First-principles data

Zr4CoNi (I422, #97), (100) face, 9.5 Å thick / r2SCAN meta-GGA / computed band gap: 0.0 eV
Sr3Pd4Sb4 (Pmmm, #47), neutral Sr self-interstitial, supercell of 33 atoms / r2SCAN meta-GGA (remark: doubtful: the result may have an error that comes from the set-up or the analysis) / displacement d_max of the most displaced host atom: 2.537 Å
Cd4Al3GaAs4S4 (R3m, #160) / B1WC / computed band gap: 1.9 eV
BaSrAu4, (100) surface slab, ~7 Å thick ({11-20} of the parent hexagonal lattice), outermost Au replaced by Ni / HSE06 hybrid DFT / density of states N(E) averaged over approximately EF ± 0.2 eV: 0.378 states/eV per atom / spin polarization ratio near the Fermi energy: -21.68 % / maximum local spin moment: 0.979 μ_B
WMoS2Se2 (C2/m), sheet, 2 layers / rev-vdW-DF2 / conduction band minimum below the vacuum level: 4.5 eV
B5P2As2Sb (R3m), neutral As vacancy (site 2 of 2), 30-atom cell, from the pure elements / PET-OMat-S+D3(BJ) (machine-learned potential) / defect formation energy: 5.8 eV
MgPt2Ga (P4/mmm, #123), Ag substitutional on Pt, sublattice concentration 1/16 / r2SCAN meta-GGA / density of states N(E) averaged over approximately EF ± 0.4 eV: 0.278 states/eV per atom
Ag4InBi (F-43m, #216), Al substitutional on In, sublattice concentration 1/4 / DFT (PBEsol) / substitution energy: 0.5 eV
AgCu3In (P-1, #2), neutral In antisite on the Cu site (site 4 of 4), supercell size: 30 atoms, reference: pure elements / HSE06 hybrid DFT (remark: doubtful: it includes the strain energy of another functional's geometry) / defect formation energy: 0.5 eV
In4GaAs5 (I-4), (100) surface, 19.0 Å film / r2SCAN meta-GGA / γ_surf: 0.9 J m-2
Au2SnSb (R3m), (11-20) surface, 10.3 Å film / vdW-DF-cx / electron work function: 4.4 eV
MgAgSn (I4/mmm, #139), neutral missing Sn atom, supercell size: 30 atoms, reference: pure elements / DFT (PBEsol) / defect formation energy: 0.9 eV